Within HSE06 hybrid DFT, amorphous Si78Mg22 oxide (remark: a learned potential made the glass) is found to have a computed energy gap including band tails of 5.566 eV.

amorphous Si0.51La0.36Al0.13O1.25N0.33 was studied in r2SCAN meta-GGA (remark: a learned potential made the glass), where its computed energy gap including band tails equals 3.367 eV.

amorphous Si50Ta39Sc11 oxide was studied in HSE06 hybrid DFT (remark: a learned potential made the glass), where its computed energy gap including band tails equals 5.175 eV.

Within HSE06 hybrid DFT, amorphous Si80Al20 oxynitride with 7% N (remark: a learned potential made the glass) is found to have a computed energy gap including band tails of 5.418 eV.

amorphous SiO2-Al2O3 (27.4 mol% Al2O3, balance SiO2) was studied in HSE06 hybrid DFT (remark: a learned potential made the glass), where its computed energy gap including band tails equals 5.783 eV.

Within r2SCAN meta-GGA, amorphous Y2O3-Al2O3-SiO2 (32 mol% Y2O3 and 28 mol% Al2O3, balance SiO2) (remark: a learned potential made the glass) is found to have a computed energy gap including band tails of 4.450 eV.

amorphous SiO2-La2O3-Al2O3 (29.5 mol% La2O3 and 7.5 mol% Al2O3, balance SiO2) was studied in HSE06 hybrid DFT (remark: a learned potential made the glass), where its computed energy gap including band tails equals 5.682 eV.

Within r2SCAN meta-GGA, amorphous Si48Sr40Ta12 oxynitride with 14% N (remark: a learned potential made the glass) is found to have a computed energy gap including band tails of 3.426 eV.

Within HSE06 hybrid DFT, amorphous Al65Si35 oxynitride with 12% N (remark: a learned potential made the glass) is found to have a computed energy gap including band tails of 4.624 eV.

amorphous Si0.6Y0.4O0.98N0.55 was studied in r2SCAN meta-GGA (remark: a learned potential made the glass), where its computed energy gap including band tails equals 3.514 eV.

Within HSE06 hybrid DFT, amorphous Si53Al47 oxide (remark: a learned potential made the glass) is found to have a computed energy gap including band tails of 5.736 eV.

Within HSE06 hybrid DFT, amorphous Si59Al41 oxynitride with 39% N (remark: a learned potential made the glass) is found to have a computed energy gap including band tails of 4.212 eV.

amorphous Al46Si40Ta14 oxynitride with 13% N was studied in r2SCAN meta-GGA (remark: a learned potential made the glass), where its computed energy gap including band tails equals 3.288 eV.

Within HSE06 hybrid DFT, amorphous Al58Si37La5 oxynitride with 40% N (remark: a learned potential made the glass) is found to have a computed energy gap including band tails of 4.157 eV.

Within HSE06 hybrid DFT, glassy 94SiO2–6TiO2 (mol%) (remark: a learned potential made the glass) is found to have a computed energy gap including band tails of 5.576 eV.

amorphous Si55Y45 oxynitride with 19% N was studied in HSE06 hybrid DFT (remark: a learned potential made the glass), where its computed energy gap including band tails equals 4.852 eV.

amorphous Si0.95Sc0.05O1.75N0.15 was studied in HSE06 hybrid DFT (remark: a learned potential made the glass), where its computed energy gap including band tails equals 4.436 eV.

amorphous Y2O3/La2O3-doped SiO2 (13.9 mol% Y2O3 and 6.6 mol% La2O3) was studied in HSE06 hybrid DFT (remark: a learned potential made the glass), where its computed energy gap including band tails equals 5.868 eV.

amorphous SiO2-SrO-La2O3 (43.1 mol% SrO and 2.6 mol% La2O3, balance SiO2) was studied in HSE06 hybrid DFT (remark: a learned potential made the glass), where its computed energy gap including band tails equals 5.467 eV.

Within r2SCAN meta-GGA, amorphous Si0.64Al0.21Ta0.15O1.03N0.63 (remark: a learned potential made the glass) is found to have a computed energy gap including band tails of 2.546 eV.

Within HSE06 hybrid DFT, amorphous Si50Ta44Ti6 oxynitride with 10% N (remark: a learned potential made the glass) is found to have a computed energy gap including band tails of 4.384 eV.